Computed values

According to LAK on r2SCAN geometries, an O atom (bonded to 1 In and 2 Zn; 3.53 Å from the defect) at an O vacancy holding one H (charge -1; as H on metal; the missing O was bonded to 1 In, 1 Ga and 1 Zn; nearest metals Ga at 1.5 Å, Zn at 1.9 Å, In at 2.0 Å, Zn at 3.4 Å and Zn at 3.7 Å) in amorphous In-Ga-Zn oxide (In:Ga:Zn = 2:1:2) (remark: such values missed their lab check; a learned potential made the glass; it may ionize in a larger cell; metals trap two of the electrons, and in HSE06 such forms are almost never as stable as charge +1) has a NQCC C_Q for ¹⁷O of 4.42 MHz.